Simulation summary

With HSE06, we obtain for a (110)-oriented La$_{4}$As$_{2}$TeS surface (Imma) (12.2 Å thick layer) (remark: doubtful: it includes the strain energy of another functional's geometry) a surface energy γ of 0.5 J/m².

Calculations on a (010)-oriented FeNi$_{5}$ surface (Cmmm) (15.6 Å thick layer) with HSEsol yield an electronic DOS in a window of about ±0.2 eV centered on the Fermi energy of 0.266 states/eV per atom and a highest spin moment of any atom of 3.448 Bohr magnetons.

With optB88-vdW, we obtain for P substituting for O (site 1 of 4) in La2TaNbO8 (P2) (6.25% P) a net spin magnetisation per cell of 1 Bohr magnetons and a highest spin moment of any atom of 0.631 Bohr magnetons.

Calculations on BaLaPt$_{8}$B$_{2}$ (P6/mmm) with r2SCAN+SOC yield an electronic DOS in a window of about ±0.4 eV centered on the Fermi energy of 0.422 states/eV per atom.

With LDA, we obtain for a (001) film of TiNiAl2 (about 12 Å thick (on the ordered crystal's own axes)) a work function of 4.1 eV.

Calculations on a (110)-oriented MgLa$_{2}$O$_{4}$ surface (Cmce) (5.0 Å thick layer) with LDA (remark: doubtful: it includes the strain energy of another functional's geometry) yield a surface energy γ of 1.3 J/m².

With r2SCAN+rVV10, we obtain for Pb$_{Sb}$ in Sc$_{4}$SbS$_{3}$ (P6$_{3}$/mmc) (site fraction 1/6) an electronic DOS in a window of about ±0.4 eV centered on the Fermi energy of 0.508 states/eV per atom.

Calculations on CaAuZn$_{2}$ (Cmcm) with PET-MAD-S 1.6 (machine-learned potential) yield a lowest Γ-point phonon frequency excluding acoustic modes (imaginary reported as negative) of 54.21 cm^-1.

Calculations on Nb$_{Ti}$ in TiSe$_{2}$ (C2/m) (site fraction 1/12) with r2SCAN+D3(BJ) yield an energy of substitution of 1.1 eV.

Calculations on the (110) surface of Ni4ZnAl3 (P4/mmm) (10.1 Å film) with r²SCAN yield a surface energy γ of 1.8 J/m².

Calculations on SnGe$_{2}$Se$_{6}$ (C2/c) with PBEsol yield a formation energy from the elements of -0.2 eV per atom.

Calculations on ZrNiAuAl (P$\bar{3}$m1) with SevenNet-0 (machine-learned potential) (remark: without LO-TO splitting) yield a highest phonon wavenumber at q = 0 (without LO–TO splitting) of 283 cm^-1.

Calculations on Cd$_{5}$ZnS$_{4}$Te$_{2}$ (Pmm2) with PET-OMat-S (machine-learned potential) yield an arithmetic mean of the Voigt and Reuss shear moduli of 17.52 GPa, a modulus of elasticity (Hill average) of 46.82 GPa, a highest Gamma-point phonon wavenumber of the calculated cell of 268.5 cm^-1, a ν$_{H}$ of 0.336, a polycrystalline longitudinal sound velocity of 3.779 km s⁻¹ and an aggregate shear-wave velocity V$_{S}$ of 1.879 km s⁻¹.

Calculations on Ti$_{2}$MoCu (Fm$\bar{3}$m) with PBEsol yield a formation energy from the elements of -0.1 eV per atom.

With r²SCAN, we obtain for Zn$_{Pd}$ (site 1 of 5) in MgHf$_{3}$Pd$_{12}$ (P4/mmm) (site fraction 1/24) (remark: doubtful) an electronic DOS in a window of about ±0.4 eV centered on the Fermi energy of 0.131 states/eV per atom.

Calculations on Ag$_{Mg}$ in MgYCu (C2/m) (site fraction 1/12) with PBEsol yield an electronic DOS in a window of about ±0.4 eV centered on the Fermi energy of 0.716 states/eV per atom.

With LDA, we obtain for a (010)-oriented Hf$_{2}$Se$_{3}$ surface (C2/c) (22.3 Å thick layer) an electronic DOS in a window of about ±0.2 eV centered on the Fermi energy of 0.501 states/eV per atom.

With HISS, we obtain for MgCd2STe2 (Imm2) a theoretical minimum direct band gap of 2.234 eV.

With HSE12s, we obtain for a sheet of CoCl3 (R-3) (1 layer) a theoretical band-gap energy of 3.8 eV.

Calculations on the (110) surface of CoCrO4 (Cmcm) (4.5 Å film) with r²SCAN yield an IP of 7.2 eV.

Calculations on V$_{La}$[0] (13-fold site) in La$_{9}$Co$_{2}$Sn$_{3}$ (P$\bar{3}$m1) (28-atom supercell, elemental reference states) with PBEsol yield an energy of formation of 1.6 eV.

With LDA, we obtain for N$_{Se}$ (site 3 of 3) in a sheet of In$_{8}$Te$_{2}$Se$_{3}$S$_{3}$ (site fraction 1/6) (remark: doubtful) a CBM depth below vacuum of 5.3 eV.

With LDA, we obtain for a (11$\bar{2}$0)-oriented Ba$_{2}$AgAuAs$_{2}$ surface (P$\bar{6}$m2) (9.1 Å thick layer) (remark: doubtful: it includes the strain energy of another functional's geometry) a surface energy γ of 0.8 J/m².

With optB88-vdW, we obtain for GaAl6P4As3 (Imm2) a theoretical widest band gap in the vicinity of the Fermi level of 1.234 eV and a theoretical electronic gap between occupied and empty levels of 1.234 eV.

Calculations on a (010)-oriented Sr$_{2}$Ag$_{2}$In surface (C2/c) (9.1 Å thick layer) with PBEsol yield an electronic DOS in a window of about ±0.2 eV centered on the Fermi energy of 0.640 states/eV per atom.

With r2SCAN+D3(BJ), we obtain for Se$_{Au}$[0] in K$_{3}$AuSe$_{2}$ (R$\bar{3}$c) (24-atom supercell, elemental reference states) (remark: doubtful: it includes the strain energy of another functional's geometry) an energy of formation of 0.8 eV.

Calculations on Co$_{Os}$[0] in Sr$_{2}$CoOsO$_{6}$ (I4/m) (supercell size: 40 atoms) with HSE06 yield a net spin magnetisation per cell of 23 Bohr magnetons and a highest spin moment of any atom of 3.148 Bohr magnetons.

With HSE06+D3(BJ), we obtain for Sc$_{2}$Bi$_{3}$SbTe$_{9}$ (Cm) a theoretical widest band gap in the vicinity of the Fermi level of 1.341 eV and a theoretical electronic gap between occupied and empty levels of 1.341 eV.

Calculations on a (10$\bar{1}$0)-oriented MgYNi$_{2}$Si$_{2}$ surface (P$\bar{3}$m1) (7.0 Å thick layer) with PBEsol yield a work function of 4.7 eV.

With PBEsol, we obtain for a (110)-oriented Y$_{3}$Zn$_{2}$Ga surface (P4/mmm) (9.9 Å thick layer) an electronic DOS in a window of about ±0.2 eV centered on the Fermi energy of 1.032 states/eV per atom.

With WC, we obtain for a (110)-oriented SrSc$_{4}$Ni$_{5}$ surface (P4/mmm) (9.0 Å thick layer) an electronic DOS in a window of about ±0.2 eV centered on the Fermi energy of 0.682 states/eV per atom.

Calculations on N substituting for S (site 2 of 8) in BeCdZn2S4 (Cm) (6.25% N) with HSE06 yield a theoretical widest band gap in the vicinity of the Fermi level of 2.864 eV and a theoretical electronic gap between occupied and empty levels of 0.000 eV.